Computed values

β-Si<sub>3</sub>N<sub>4</sub>, B<sub>Si</sub> center, neutral, 1 unpaired electron by GGA-PBEsol (remark: sensitive to a small gap between the defect's levels) → B–N stretching force constant for the 3 nearest N neighbors 5.9 eV/Å², bond-stretching force constant k between B and its 4th closest N atom 3.6 eV/Å²